First-principles data

crystal	system	theory	remark	quadrupole coupling eQVzz/h of ⁶⁹Ga [MHz]	field-gradient asymmetry η	net spin on the atom (in its Voronoi cell) [electrons]	net p spin on the atom (in its PAW sphere) [electrons]	net d spin on the atom (in its PAW sphere) [electrons]
wurtzite GaN	P–P complex (P(N)–P(N)), charge +1, spin 1/2, about Cs symmetry, nucleus: Ga with 4 N at 1.93 to 1.95 Å, 5.04 Å from the atom with the most spin, mean of 2 alike	HSE06	this charge is never the stable one	-5.55	0.80	0.004	0.003	0.002